Computed values

We ran DFT (r2SCAN) on Ba3Zn3Ga2 in Cmcm and found that its average interband dielectric loss factor ε″ over the 800–2500 nm band is 26.
When CsRbCdBr₄ in Ama2 is calculated with r2SCAN+rVV10, the energy separation between the two highest valence bands is 0.00 eV.
When NaFeCl$_{14}$ in P1, no. 1 is calculated with r2SCAN+rVV10, the calculated band gap is 0.99 eV.
When Ba$_3$Al$_2$Sb$_4$ in C2/m, no. 12 is calculated with r2SCAN+rVV10, the R(450 nm) is 41 %, the R(550 nm) is 39 %, the R(633 nm) is 39 % and the R(650 nm) is 39 %.
We ran DFT (r2SCAN) on Zr$_2$FePtSb$_2$ in I$\bar{4}$2d, no. 122 and found that its electron band mass is 2.10 m0.
When Ta$_6$Mo$_5$Fe in Immm, no. 71 is calculated with DFT (r2SCAN) (remark: metallic, and in good metals electrons carry most of the heat), the Pugh ratio (K/G) is 2.49, the longitudinal wave velocity is 5.03 km/s, the S-wave velocity V$_S$ is 2.57 km/s, the average speed of sound is 2.88 km/s, the Debye temperature T$_D$ is 339 K and the κ$_{ph}$,min is 0.88 W m⁻¹ K⁻¹.
We ran DFT (r2SCAN) on Ca$_3$Ag$_4$ in R$\bar{3}$, no. 148 and found that its formation energy from the elements is -0.26 eV/atom.
We ran r2SCAN+rVV10 on Rb2TbSbTe4 in P2/m and found that its m*$_h$,a is 0.36 m0, its hole mass along the b-axis is 1.3 m0 and its out-of-plane hole effective mass (⊥ ab) is 19 m0.
We ran DFT (r2SCAN) on Sc$_2$Pt in Pnma, no. 62 (remark: metallic, and in good metals electrons carry most of the heat) and found that its electron thermal conductivity k$_e$ at 300 K (WF law) is 6.4 W m⁻¹ K⁻¹, its Pugh ratio (K/G) is 3.38, its longitudinal wave velocity is 4.18 km/s, its S-wave velocity V$_S$ is 1.92 km/s, its average speed of sound is 2.17 km/s, its Debye temperature T$_D$ is 236 K and its κ$_{ph}$,min is 0.60 W m⁻¹ K⁻¹.
We ran DFT (r2SCAN) on Mo3Rh3Pt2 in Pmmm and found that its L* is 86, its a* value is 0.00, its CIE b* is 1 and its C* (CIELAB color) is 1.
When RbGaTe in Cmcm, no. 63 is calculated with r2SCAN+rVV10, the calculated band gap is 0.00 eV.
When Ta$_3$V$_3$Rh$_2$ in Pmm2, no. 25 is calculated with DFT (r2SCAN), the unscreened Drude plasma frequency ħω_p is 3.48 eV, the lowest bare plasma energy over all polarisations is 3.37 eV, the lowest bulk plasmon energy is 10.58 eV, the quasi-static Q$_{LSPR}$ (−ε$_1$/ε$_2$) at 633 nm is 0.16, the solar energy absorption of an opaque layer is 33 % and the visible light transmittance of a 10 nm film is 11 %.